Calculated properties

| compound | symmetry | functional | remark | E_f [eV per atom] |
|---|---|---|---|---|
| NiMoF₆ | R3̄ | SOGGA | - | -2.09 |
| TlGaSeTe | R3m | r2SCAN+D3(BJ) | - | -0.31 |
| CoNi₂Ge₄ | R3̄m | PET-OMat-S (machine-learned potential) | - | -0.18 |
| LiLaTe₂ | R3̄m | r2SCAN meta-GGA | - | -1.60 |
| SnZnHf2O6 | R3 | MS2 | doubtful: it includes the strain energy of another functional's geometry | -2.63 |
| Ba2Mg4Ni2ZnCd | P4mm | PET-OMat-S (machine-learned potential) | - | -0.11 |
| ScIn₃AlN₅ | R3m | r2SCAN meta-GGA | - | -0.66 |
| SrZnTi2N4 | P4mm | MACE-MPA-0+D3(BJ) (machine-learned potential) | - | -1.07 |
| NaAgSe | Cmme | r2SCAN meta-GGA | doubtful: it includes the strain energy of another functional's geometry | -0.68 |
| Nb₃TeCl₇ | P3m1 | SevenNet-l3i5+D3(BJ) (machine-learned potential) | - | -1.28 |
| ErTlS2 | R-3m | MACE-MPA-0 (machine-learned potential) | - | -1.50 |
| V₂MoZrN₄ | P6̄m2 | RPA@r2SCAN | - | -0.93 |